DFT (r2SCAN) run on BaCuSn2 [Cmcm], (001) surface, ending in BaCuSn2 over BaCuSn2 finished: workfunction = 3.6 eV
DFT (r2SCAN) run on scandium zirconium oxide Sc2ZrO [P6_3/mmc], (10-10)-oriented surface, top layer Zr (out of Sc2Zr), then 2 Sc (out of Sc2Zr) and 2 O finished: workfunction = 3.5 eV
DFT (r2SCAN) run on Sr2RhIrO6 [C2/m], (001) surface, ending in O over Rh finished: workfunction = 5.8 eV
DFT (r2SCAN) run on ordered SnTa0.5Nb0.5S2 [P-6m2], (10-11)-oriented surface, top layer a half-occupied layer of S, then S and Nb finished: workfunction = 4.4 eV
DFT (r2SCAN) run on lithium gold germanide Li2AuGe [F-43m], (111)-oriented surface, top layer Li, then Ge finished: workfunction = 2.8 eV
DFT (r2SCAN) run on calcium zinc germanide CaZnGe [P-6m2], (0001)-oriented surface, top layer Ca, then ZnGe finished: workfunction = 3.2 eV
DFT (r2SCAN) run on intermetallic Y3Pd4 [R-3], (11-20)-oriented surface, top layer a half-occupied layer of Pd, then Y finished: workfunction = 3.5 eV
DFT (r2SCAN) run on yttrium nickel silicide YNiSi2 [Cmcm], (100)-oriented surface, top layer YNiSi2, then YNiSi2 finished: workfunction = 4.2 eV
DFT (r2SCAN) run on BeP2 [P41212], (101) surface, ending in BeP over P finished: workfunction = 5.4 eV
DFT (r2SCAN) run on CsK2 [P63/mmc], (10-11) surface, ending in 2 K over K finished: workfunction = 2.2 eV
DFT (r2SCAN) run on Ca5Zn2In [I4/mcm], (101) surface, ending in Ca over Zn finished: workfunction = 2.8 eV
DFT (r2SCAN) run on intermetallic Sc2CuAl [P4/mmm], (110)-oriented surface, top layer Sc2CuAl, then Sc2CuAl finished: workfunction = 3.8 eV
DFT (r2SCAN) run on intermetallic VWMo2 [Fm-3m], (111)-oriented surface, top layer V, then Mo finished: workfunction = 3.8 eV
DFT (r2SCAN) run on Heusler Pd2MnAl, (100)-oriented surface, top layer MnAl, then 2 Pd finished: workfunction = 3.8 eV
r2SCAN+rVV10 run on La5Si2P2 [Cmce], (110)-oriented surface, top layer La, then La and Si finished: workfunction = 2.6 eV
DFT (r2SCAN) run on Cr2GeC MAX phase [P63/mmc], (0001) surface, ending in Cr over C finished: workfunction = 4.2 eV
DFT (r2SCAN) run on lanthanum hafnium nitride La4HfN5 [I4], (110)-oriented surface, top layer N, then La finished: workfunction = 1.6 eV
DFT (r2SCAN) run on Ba(O2)3 [C2/c], (22-1)-oriented surface, top layer O, then a half-occupied layer of O, 2 O, a half-occupied layer of O and BaO finished: workfunction = 4.8 eV
DFT (r2SCAN) run on ordered Ba1.5Ca0.5Zn [P4mm], (101)-oriented surface, top layer Zn, then Zn and Ba finished: workfunction = 3.1 eV
DFT (r2SCAN) run on intermetallic Pd2ZrSn [Fm-3m], (100)-oriented surface, top layer 2 Pd, then ZrSn finished: workfunction = 4.4 eV
DFT (r2SCAN) run on scandium germanide Sc2Ge3 [Immm], (101)-oriented surface, top layer Ge, then Sc finished: workfunction = 4.3 eV
DFT (r2SCAN) run on intermetallic SmCo2In [Pmma], (101)-oriented surface, top layer Co, then In finished: workfunction = 4.2 eV
DFT (r2SCAN) run on terbium palladium silicide TbPd2Si2 [I4/mmm], (001)-oriented surface, top layer a half-occupied layer of Si, then 2 Pd finished: workfunction = 4.8 eV
DFT (r2SCAN) run on calcium zinc silicide Ca2ZnSi3 [Fmmm], (010)-oriented surface, top layer ZnSi3, then 2 Ca finished: workfunction = 4.8 eV